Calculated properties

Compound, Symmetry, Case, Theory, Remark, Average displacement of first-nearest-neighbor atoms away from the defect site [Å], Maximum displacement of a host atom from its unrelaxed position [Å]
YRhPtSi2, I-4m2, "neutral Rh-on-Pt antisite, 25-atom cell", DFT (r2SCAN), -, -0.051, 0.051
UIrGa5, P4/mmm, "V_Ir⁰, 28-atom simulation cell", DFT-PBEsol, doubtful, -0.123, 0.123
MgTiPdIn, P4mm, "Ti_In⁰, 32-atom simulation cell", DFT (r2SCAN), -, -0.052, 0.124
Hf2Pt9Bi, P4/mmm, "neutral Hf vacancy, 24-atom cell", DFT (r2SCAN), -, -0.044, 0.300
ScMn6GaGe5, P-6m2, "V_Ge⁰ (site 1 of 4), 39-atom simulation cell", DFT (r2SCAN), -, -0.013, 0.093
LiSc2TaO6, R3, "neutral O vacancy (4-fold site), 70-atom cell", hybrid DFT (HSE06), -, 0.095, 0.384
GeSi6C, Pmm2, "V_Si⁰ (site 4 of 6), 32-atom simulation cell", DFT (r2SCAN), -, -0.239, 0.478
RbMnCl2Br, I4/mcm, "neutral Br vacancy, 30-atom cell", DFT-PBEsol, -, 0.223, 0.279
Sc2ZrZn, P4/mmm, "Sc_Zr⁰, 32-atom simulation cell", DFT (r2SCAN), -, 0.033, 0.040
In4As3Sb, I-42m, "V_As⁰ (site 1 of 2), 32-atom simulation cell", DFT (r2SCAN), -, -0.222, 0.231
PtBr2I2, P-1, "I_Br⁰ (site 1 of 2), 30-atom simulation cell", r2SCAN+D3(BJ), -, 0.032, 0.081
La7Bi3N2, I4/mmm, "V_La⁰ (site 3 of 3), 24-atom simulation cell", DFT (r2SCAN), -, 0.128, 0.219
Cd6S2SeTe3, P3m1, "Te_S⁰ (site 2 of 2), 36-atom simulation cell", hybrid DFT (HSE06), -, 0.217, 0.252
Ge2Si5C, Amm2, "V_Si⁰ (site 3 of 4), 32-atom simulation cell", DFT (r2SCAN), -, -0.504, 0.547
Sr2Ca6IrPd, Fm-3m, "Ir_Ca⁰, 40-atom simulation cell", DFT (r2SCAN), -, -0.522, 1.506
AgIn4SbSe8, R3m, "Sb_In⁰ (4-fold site), 28-atom simulation cell", DFT (r2SCAN), -, 0.112, 0.302
Sc4C2SbTe, P-6m2, "V_Te⁰, 32-atom simulation cell", DFT (r2SCAN), -, 0.040, 0.041
RbGaBiH, P3m1, "V_Bi⁰, 36-atom simulation cell", DFT (r2SCAN), -, -0.239, 0.317
WMo5N6, R32, "V_Mo⁰ (site 3 of 3), 48-atom simulation cell", DFT (r2SCAN), -, 0.046, 0.119
Ca2ZrPt3Ge4, P-4m2, "neutral Pt vacancy (5-fold site), 30-atom cell", DFT (r2SCAN), -, -0.148, 0.209
In3Se2S2, R3m, "V_S⁰ (site 1 of 2), 28-atom simulation cell", DFT (r2SCAN), -, -0.152, 0.853
VTaO4, I-4m2, "neutral V vacancy, 30-atom cell", DFT (r2SCAN), -, 0.162, 0.274
ScHfPt4In2, P-6m2, "V_Hf⁰, 32-atom simulation cell", DFT (r2SCAN), -, 0.096, 0.194
Pb8S5Se3, P-1, "Se_Pb⁰ (site 4 of 4), 32-atom simulation cell", DFT (r2SCAN), -, 0.023, 0.363